Simulation summary

| formula | symmetry | case | functional | remark | result |
|---|---|---|---|---|---|
| Bi1 Ca2 In5 | No. 55 | - | r2SCAN | - | ε1 at 633 nm -22; imaginary part of the dielectric function at 633 nm 16 |
| I1 Se1 Sr1 Tl1 | No. 160 | - | r²SCAN+rVV10 shifted to the HSE06 gap | - | refractive index n (λ → ∞) 2.28; electronic dielectric constant 5.20; RI at 589 nm 2.43; double refraction at long wavelengths 0.038; Δn(589 nm) 0.047; Abbe number 12 |
| HfTi3Sb2As2 | P3m1 | - | r2SCAN | - | ⟨q_Bader⟩(Hf) 1.59 e; ⟨q_Bader⟩(Ti) 1.37 e; ⟨q_Bader⟩(Sb) -1.18 e; ⟨q_Bader⟩(As) -1.67 e |
| Ag2 Ba1 Se4 Si1 | No. 121 | - | r²SCAN+rVV10 | - | average Bader volume of Ag 23.0 Å^3; average Bader volume of Ba 27.0 Å^3; average Bader volume of Si 8.1 Å^3; average Bader volume of Se 31.1 Å^3 |
| Sr2Mg3Ir2 | C2/m | - | r2SCAN | - | abs. cross section per particle volume (small sphere in water, 400–700 nm) 23 μm²/μm³; abs. cross section per particle volume (small sphere in water, 700–1350 nm) 6.6 μm²/μm³ |
| GaBi | Fmmm | - | r²SCAN+rVV10 | - | imaginary part of the interband dielectric function at 3 eV 11; imaginary part of the interband dielectric function at 5 eV 2.9 |
| Ge1 Sb4 Se7 | No. 164 | - | r²SCAN+rVV10 shifted to the HSE06 gap | - | calculated E_onset − Eg 0.39 eV; photon energy hν at the 10 per micron onset of direct absorption 1.26 eV; α at 589 nm (direct transitions only) 76 per μm; photovoltaic efficiency limit of a 0.5 μm film from direct optical transitions 7.8 % |
| Ca2MgIn2 | C2/m | - | r2SCAN | - | λ_dip (reflectance) 430 nm; reflectance R(λ_dip) 47 % |
| As2 Ba1 Zn1 | No. 139 | - | HSE06 | - | calculated E_gap 0.0 eV |
| Cd1 F1 H1 | No. 69 | - | r²SCAN+rVV10 | - | m*h,∥c 0.12 m_e; mh* (∥ a) 0.77 m_e; effective mass of holes in the b direction 1.4 m_e |
| Co1 Sb1 Sn1 | No. 216 | 119Sn Mössbauer resonance | r2SCAN | - | chemical isomer shift of tin relative to SnO₂ or CaSnO₃ 1.97 mm/s; ΔEQ(Sn) 0.00 mm/s |
| H1 Li2 O9 P3 | No. 1 | - | r2SCAN | - | ⟨q_Bader⟩(Li) 0.92 e; ⟨q_Bader⟩(H) 0.68 e; ⟨q_Bader⟩(P) 3.87 e; ⟨q_Bader⟩(O) -1.57 e |
| Ba5 Ca2 Sr5 | No. 12 | - | r2SCAN | - | ⟨q_Bader⟩(Ba) 0.30 e; ⟨q_Bader⟩(Sr) 0.10 e; ⟨q_Bader⟩(Ca) -1.00 e |
| Cl6 Np1 Tl3 | No. 14 | - | r²SCAN+rVV10 | - | E_form -1.7 eV/atom |
| Ca5Sb3F | I4/mcm | - | r²SCAN+rVV10 | - | E_form -1.8 eV/atom |
| Cu1 Pd5 Te8 | No. 216 | - | r²SCAN+rVV10 | metallic, and in good metals electrons carry most of the heat | Pugh's ratio B/G 4.77; speed of sound (longitudinal) 3.65 km/s; shear sound velocity 1.48 km/s; average elastic wave velocity vm 1.67 km/s; Debye temperature TD 171 K; minimum lattice thermal conductivity 0.43 W/mK |